Simulation summary

Q: What does DFT-r2SCAN give for Ho5Ni2Bi [I4/mcm]?
A: The bulk modulus K is 65 GPa.

Task: estimate the diffusion Monte Carlo on cohesion (with LDA's fixed nodes) result for Zr₂ON₂ [C2/m, No. 12].
Answer: DMC cohesive energy 7.27 eV atom⁻¹

Task: estimate the DFT-r2SCAN result for TlAu₅ [P6/mmm, No. 191].
Answer: formation enthalpy 0.00 eV atom⁻¹

Q: What does DFT-r2SCAN give for NaDy3S4 [Pm-3m] (remark: 4f moments left out)?
A: The net spin moment is 0.00 μB per atom.

Q: What does r²SCAN+U give for nickel sulphate [Cmcm, No. 63]?
A: The bulk modulus K is 94 GPa.

Task: estimate the the RPA on the bulk modulus (on r²SCAN's orbitals) result for In₃BiTe₂ [I4/mmm, No. 139].
Answer: B0 (RPA) 51 GPa

Q: What does r²SCAN+rVV10 give for SnZnAg₂Se₂S₂ [C2, No. 5]?
A: The formation enthalpy is -0.45 eV atom⁻¹.

Q: What does DFT-r2SCAN give for Bi₂LuO₄Br [P4/mmm, No. 123]?
A: The net spin moment is 0.00 μB per atom.